At the r²SCAN level, Hf16Ti16C32N (space group Cm) (no spin) shows an E_f of -0.94 eV per atom.
According to r²SCAN, Al4Mg8Sr (space group I4/mmm) has an E_f of -0.08 eV per atom.
According to r²SCAN, ordered PbZr0.625Ti0.375O3 (space group Pm) has an E_f of -2.63 eV per atom.
According to r²SCAN, Mg32Nb15SbO72 (space group P3) has an E_f of -2.96 eV per atom.
At the r²SCAN level, Ta6Mo5Fe (space group Immm) shows an E_f of -0.16 eV per atom.
At the r²SCAN level, Sc5O2 (space group C2/m) shows an E_f of -1.81 eV per atom.
At the r²SCAN level, Y2IrGe (space group Amm2) shows an E_f of -0.94 eV per atom.
At the HSE level, SrGe2O5 (space group Cmce) shows an E_f of -2.09 eV per atom.